## YZnPO (P4/nmm)
HSE06 results
calculated minimum direct band gap: 2.041 eV

## MgSb2C2 (P-3m1)
PBEsol results
remark: doubtful: it relaxed to a cell whose proportions differ from the given one's by over 8%
N(E) within ~0.2 eV of E_F: 0.115 states/eV per atom

## La₃Sb₂S (P-3m1)
HSE06 results
ΔE_f: -1.8 eV atom⁻¹

## HfThSi2O8 (I-4m2)
PBEsol results
effective mass of electrons: 1.70 m_0

## BaInAlTe₄ (P4/nbm)
PET-MAD-S 1.6 (machine-learned potential) results
lowest zone-centre optic mode frequency (negative when imaginary): 32.89 cm^-1
directionally averaged lattice thermal conductivity κ_L at 300 K: 1.575 W/mK
phonon thermal conductivity perpendicular to the c-axis at 300 K: 1.282 W/mK
phonon thermal conductivity along the c-axis at 300 K: 2.161 W/mK
lattice thermal conductivity (κ_xx + κ_yy + κ_zz)/3 at 300 K with one isotope per element: 1.589 W/mK

## Ba2SeH2 (I4/mmm)
WC results
θ_D from elastic constants: 223.7 K

## Mg₂Zn₃SSe₄ (R3m), -1.6% isotropic strain within the (10-10) plane
HSE06 results
calculated minimum direct band gap: 2.649 eV
strain energy: 3.869 meV atom⁻¹
mean in-plane normal stress in the tension-positive convention: -1.647 GPa

## L12 Mn3Ge (Pm-3m), +2% biaxial strain in the (001) plane, other dimensions held
PET-OMat-S (machine-learned potential) results
remark: without LO-TO splitting
top zone-centre optical mode: 282 cm^-1